Calculated properties

r2SCAN meta-GGA run on orthorhombic Ca2Si in Pnma finished: crystallographic density D_x = 2.18 g/cm^3, energy above the convex hull of competing phases = -43 meV per atom, cohesive energy per atom = 3.49 eV atom⁻¹; vs experimental value: density = 2.12 g/cm³ (X-ray density)
r2SCAN+rVV10 run on HgAg4Ge2S7(10-1) surface in Cc finished: surface formation energy = 0.48 J/m²